C6H20I4N2O2Pb (P2_1/c, No. 14) | r2SCAN+rVV10 | elastic constant (C44) 8.1 GPa | elastic constant (C55) 6.9 GPa | elastic constant (C66) 6.9 GPa | elastic constant (C15) 0.0 GPa | elastic constant (C25) -0.2 GPa | elastic constant (C35) -3.8 GPa
WI6 (P-31m) | HSE06 hybrid DFT | calculated least direct gap 0.10 eV | calculated band gap with spin-orbit coupling 0.00 eV
C13H10Cl2N2PdS (P-1) | r2SCAN+rVV10 | mean electron effective mass 29.00 m_e
zinc-blende magnesium telluride | r2SCAN+rVV10 | bulk over shear modulus 2.92 | longitudinal sound speed 3.85 km/s | transverse sound speed 1.87 km/s | mean sound speed 2.10 km/s | Debye temperature 194 K | minimum lattice thermal conductivity 0.41 W/(m K)